Calculated properties

r2SCAN+rVV10 gives a surface Ta atom (bonded to 10 Ta, and to Si of the adsorbate; level with the adsorbate-free surface's top heavy atom) beside reacted SiF4 (split into F3Si (on Ta) and F (on Ta)) on bare Ta(110) (coverage 0.81 per nm²) (remark: other products may be lower) a shortest Ta-Ta bond distance of 2.78 Å, a longest Ta–Ta bond of 3.42 Å and a surface–adsorbate Ta–Si bond length of 2.54 Å.
HSE06 on r2SCAN geometries gives Co interstitial at the perfect screw dislocation in Si in Fd-3m (Burgers vector 1/2⟨110⟩, line along ⟨110⟩, core structure: glide set, reconstructed with a double period, one defect per 15.4 Å of line) (remark: the same calculation in r2SCAN missed its lab check; for the charge and state that HSE06 prefers; the clean core has a lower form, which was corrected for) a defect–dislocation binding energy for q = +1, positive for attraction of 0.07 eV, a defect–dislocation binding energy for q = 0, positive for attraction of 0.57 eV and a defect–dislocation binding energy for q = -1, positive for attraction of 1.06 eV.